Compound, Symmetry, System, Theory, Result
Ba₂Y₂O₅, "C2/m, no. 12", point defect Clᵢ, r²SCAN, binding energy for single-Cl insertion -1.13 eV; relaxation volume Ω_rel of an interstitial chlorine atom 15.7 Å³; total magnetic moment of the cell with one extra Cl atom relative to the pristine cell 1 μ_B
L12 TiPd3, Pm-3m, (111) surface, r²SCAN, surface formation energy 1.70 J m⁻²
SrCu₄As₂, "R-3m, no. 166", -, r²SCAN, E_form -0.41 eV per atom
ordered In₀.₂₅Ga₀.₇₅N, "Cm, no. 8", point defect Mo_Ga, "the study of a defect (r²SCAN, against HSE06's band edges)", "formation energy of the defect with the Fermi level at mid-gap, under growth conditions that favour it 0.76 eV; defect formation energy at mid-gap on the lowest-energy site under the most favorable growth conditions 0.76 eV"